Calculated properties

Mn2Ni2Be (P4/mmm) by r2SCAN+rVV10 => formation energy per atom -0.3 eV atom⁻¹
YBiTe₃ (No. 166) by r2SCAN+rVV10 => formation energy per atom -0.9 eV atom⁻¹
Hg2CuTi-type Mn₂CoGa by PBE => formation energy per atom -0.1 eV atom⁻¹
Ca₃Th₃Sb₂Se₆ (No. 5) by r²SCAN => formation energy per atom -1.8 eV atom⁻¹
LiSbO₃ (No. 148) by an optimally tuned hybrid with spin-orbit coupling => theoretical VBM–CBM gap 5.5 eV
KMnVO₄ (No. 82) by r2SCAN+U => formation energy per atom -2.3 eV atom⁻¹
WMoF6 (P4/mmm) by r2SCAN+U => largest local moment 1.74 μ_B, saturation magnetisation μ_0M_s 0.00 T, FM stabilisation energy against the most favourable competing order -101.9 meV per magnetic atom
ordered K₀.₅Na₀.₅PdS₂ (No. 11) by r2SCAN+rVV10 => calculated density 4.00 g/cc, energy of cohesion 3.67 eV atom⁻¹
Pt3B2 (P63/mmc), no spin by r²SCAN => theoretical VBM–CBM gap 0.0 eV
BaZnSnAs₂ (No. 164) by r²SCAN => calculated density 5.59 g/cc, E_hull (compound itself excluded from the hull) 45 meV per atom, energy of cohesion 3.20 eV atom⁻¹
K₂CoVO₄(OH) (No. 40) by r2SCAN+U => largest local moment 2.46 μ_B, saturation magnetisation μ_0M_s 0.00 T, FM stabilisation energy against the most favourable competing order -10 meV per magnetic atom
β-Nb₂C (No. 162) by PBE => magnetic moment per atom 0.0 μ_B/atom
K₂PtH₆ (No. 225) by r²SCAN => formation energy per atom -0.5 eV atom⁻¹
Sr₄CuO₅ (No. 63) by r²SCAN => theoretical VBM–CBM gap 1.2 eV
Si₉O₁₆(OH)₄ (No. 5) by DD-r2SCANH => theoretical VBM–CBM gap 10.5 eV
Sr₄Ni₂V₂O₁₁ (No. 166) by r²SCAN => average volume per atom 13 A^3/atom